Simulation summary

compound; symmetry; method; result
RhZr3N; No. 63; DFT (r2SCAN); "occupation n_4d per Zr atom 2.8; occupied Zr 4d band centre relative to E_F -2.30 eV; occupation n_4d per Rh atom 8.3; occupied Rh 4d band centre relative to E_F -3.01 eV; occupation n_2p per N atom 4.1; occupied N 2p band centre relative to E_F -4.81 eV"
Ga2BaTeO6; No. 15; DFT (r2SCAN); "occupation n_5p per Ba atom 5.9; band center ε_5p − E_VBM of occupied Ba states -10.29 eV; occupation n_4s per Ga atom 0.5; band center ε_4s − E_VBM of occupied Ga states -6.02 eV; occupation n_4p per Ga atom 0.8; band center ε_4p − E_VBM of occupied Ga states -3.73 eV"
Ga4Cu3NiY2; No. 115; DFT (r2SCAN); "occupation n_4s per Ga atom 1.2; occupied Ga 4s band centre relative to E_F -6.74 eV; occupation n_4p per Ga atom 2.5; occupied Ga 4p band centre relative to E_F -2.87 eV"
Ga5Ni3Y2; No. 72; DFT (r2SCAN); "occupation n_4d per Y atom 2.1; occupied Y 4d band centre relative to E_F -2.60 eV; occupation n_3d per Ni atom 8.8; occupied Ni 3d band centre relative to E_F -2.07 eV; occupation n_4s per Ga atom 1.1; occupied Ga 4s band centre relative to E_F -6.79 eV"
HfCaSe3; No. 194; r²SCAN+rVV10; "occupation n_5d per Hf atom 2.8; occupation n_4p per Se atom 4.8; occupied Se 4p band centre relative to E_F -2.82 eV"
La2Y2Rh3; I213; DFT (r2SCAN); "occupation n_5d per La atom 2.2; occupied La 5d band centre relative to E_F -2.30 eV; occupation n_4f per La atom 0.2; occupied La 4f band centre relative to E_F -2.01 eV; occupation n_4d per Y atom 1.8; occupied Y 4d band centre relative to E_F -2.19 eV"
Fe2HgKI8; No. 2; r²SCAN+U+rVV10; "occupation n_5p per I atom 5.5; occupied I 5p band centre relative to E_F -1.87 eV"
beta-thorium tetrachloride; -; r²SCAN+rVV10; "occupation n_6d per Th atom 2.0; occupation n_5f per Th atom 0.6; band center ε_5f − E_VBM of occupied Th states -1.47 eV; occupation n_3p per Cl atom 5.3; band center ε_3p − E_VBM of occupied Cl states -1.71 eV"
Pu3PbRb3Se8; No. 166; r²SCAN+rVV10; "occupation n_4p per Rb atom 6.0; occupied Rb 4p band centre relative to E_F -11.20 eV; occupation n_6s per Pb atom 1.9; occupied Pb 6s band centre relative to E_F -6.72 eV; occupation n_6p per Pb atom 1.6; occupation n_6d per Pu atom 2.2"
Ga3Cu2Ba; No. 63; DFT (r2SCAN); "occupation n_5p per Ba atom 5.9; occupied Ba 5p band centre relative to E_F -13.90 eV; occupation n_3d per Cu atom 9.7; occupied Cu 3d band centre relative to E_F -3.50 eV; occupation n_4s per Ga atom 1.2; occupied Ga 4s band centre relative to E_F -6.75 eV"
PdRhBaSi2; No. 119; DFT (r2SCAN); "occupation n_3p per Si atom 3.0; occupied Si 3p band centre relative to E_F -3.29 eV"
Fe2Nd2O3Se2; No. 139; DFT (r2SCAN); "occupation n_4p per Se atom 4.9; band center ε_4p − E_VBM of occupied Se states -3.17 eV"
ScAgKTe3; No. 11; r²SCAN+rVV10; "occupation n_5s per Te atom 1.8; occupied Te 5s band centre relative to E_F -10.45 eV; occupation n_5p per Te atom 4.7; occupied Te 5p band centre relative to E_F -1.83 eV"
Ga2CaBa2O6; No. 139; DFT (r2SCAN); "occupation n_2p per O atom 5.2; band center ε_2p − E_VBM of occupied O states -2.05 eV"
AlGaY2; No. 225; DFT (r2SCAN); "occupation n_4d per Y atom 2.2; occupied Y 4d band centre relative to E_F -2.22 eV; occupation n_4s per Ga atom 1.2; occupied Ga 4s band centre relative to E_F -6.57 eV; occupation n_4p per Ga atom 2.2; occupied Ga 4p band centre relative to E_F -2.34 eV"
CsRb2Cu2Cl6; C2/m; r²SCAN+U+rVV10; "occupation n_5p per Cs atom 6.0; occupied Cs 5p band centre relative to E_F -7.26 eV; occupation n_4p per Rb atom 6.0; occupied Rb 4p band centre relative to E_F -10.04 eV; occupation n_3d per Cu atom 9.6; occupied Cu 3d band centre relative to E_F -2.66 eV"
HgZnP2O7; C2; DFT (r2SCAN); "occupation n_2p per O atom 5.1; band center ε_2p − E_VBM of occupied O states -3.50 eV"
Zn4AuAg3Ba2; No. 115; DFT (r2SCAN); "occupation n_3d per Zn atom 10; occupied Zn 3d band centre relative to E_F -7.51 eV"
TaNiRuPt; Pmmm; DFT (r2SCAN); "occupation n_5d per Pt atom 8.8; occupied Pt 5d band centre relative to E_F -4.39 eV"
Au5NiMg6; No. 65; DFT (r2SCAN); "occupation n_3d per Ni atom 9.1; occupied Ni 3d band centre relative to E_F -1.30 eV; occupation n_5d per Au atom 9.8; occupied Au 5d band centre relative to E_F -5.15 eV"
PuNp6O12; No. 2; r²SCAN+U; "occupation n_5f per Pu atom 5.2; occupied Pu 5f band centre relative to E_F -0.84 eV; occupation n_2p per O atom 4.7; occupied O 2p band centre relative to E_F -4.51 eV"
Co2Cu; P-3m1; DFT (r2SCAN); "occupation n_3d per Co atom 7.8; occupied Co 3d band centre relative to E_F -2.70 eV; occupation n_3d per Cu atom 9.8; occupied Cu 3d band centre relative to E_F -3.17 eV"
C5H4AgF3N2O3S; No. 15; r²SCAN+rVV10; "occupation n_2p per F atom 5.1; band center ε_2p − E_VBM of occupied F states -7.09 eV"
Pb4AuK3; No. 59; DFT (r2SCAN); "occupation n_6p per Pb atom 2.8; band center ε_6p − E_VBM of occupied Pb states -1.60 eV"